First-principles data

| compound | space group | functional | result |
|---|---|---|---|
| orthorhombic AlZr₆N₄(130) slab | No. 63 | r²SCAN | surface energy 1.59 J m-2 |
| rhombohedral InGaAsP | No. 160 | r²SCAN | ΔHf -0.41 eV/atom |
| cubic W₂₄Mo₇Ge | No. 225 | r²SCAN | bulk elastic modulus 305 GPa |
| rhombohedral HfZr₇O₈Se₈ | No. 146 | r2SCANh | magnetic moment 0.00 Bohr magnetons per atom |